DFT results

| Crystal | Space group | Method | Remark | Result |
|---|---|---|---|---|
| Ni4Pd4CuCd | P4/mmm | r²SCAN | - | theoretical band gap 0.00 eV |
| MgFeGe | P4/nmm | GGA-PBEsol | - | net spin moment 0.00 μB per atom |
| tetragonal Cr5B2As | #140 | r²SCAN | - | maximum local moment m_max 1.83 μ_B; spontaneous magnetization 0.00 T; absolute spin polarisation at the Fermi level 0.00 % |
| tetragonal Ca2YFe6As6 | #139 | r²SCAN | - | theoretical band gap 0.00 eV |
| Y2ScNi2Bi5 | R-3m | r2SCAN+rVV10 | - | net spin moment 0.00 μB per atom |
| CuBSeS | I212121 | r²SCAN | - | enthalpy of formation -0.31 eV per atom |
| BaCu2S2 | I4/mmm | r2SCAN+rVV10 | - | net spin moment 0.00 μB per atom |
| Mg2WFe | P4/nmm | r²SCAN | - | V/N 17.9 Å³ per atom |
| tetragonal W2ReSi | #131 | r²SCAN | - | theoretical band gap 0.00 eV |
| orthorhombic Sr5Be10Sc4O21 | #44 | r²SCAN | - | mass per unit volume 4.02 g/cm³; energy above the convex hull of competing phases 145 meV/atom; cohesive energy 6.13 eV per atom |
| triclinic Al2RuVO6 | #1 | r2SCAN+U | - | mass per unit volume 5.40 g/cm³; energy above the convex hull of competing phases 46 meV/atom; DOS at E_F 0.09 per eV per atom |
| orthorhombic PmUSn3 | #71 | r²SCAN | 4f levels left out | theoretical band gap 0.00 eV |
| triclinic SrAu4S3 | #2 | r²SCAN | - | theoretical smallest valence-to-conduction band separation at the same k-point 2.26 eV |
| monoclinic Mg2Cd3S5 | #5 | the RPA on the volume (on r2SCAN's orbitals) | - | V_RPA 23.84 Å³ per atom |
| tetragonal Nb3Mn2Ge | #141 | r²SCAN | - | V/N 15.7 Å³ per atom |
| monoclinic W2RuSi3 | #4 | r²SCAN | - | energy above the convex hull of competing phases 63 meV/atom; cohesive energy 6.35 eV per atom; DOS at E_F 0.41 per eV per atom |